Calculated properties

When high quartz (SiO₂) (-1.2% [11̄00] uniaxial strain) is calculated with PET-OMat-S (machine-learned potential), the energy difference ΔE with respect to the unstrained lattice is 0.768 meV/atom and the stress along the uniaxial loading direction (positive for tension) is -1.458 GPa.

When hexagonal-diamond Ge (P6₃/mmc) (biaxially strained by +1.2% in the (0001) plane) is calculated with rev-vdW-DF2, the energy difference ΔE with respect to the unstrained lattice is 3.232 meV/atom and the average in-plane stress (tensile positive) is 1.775 GPa.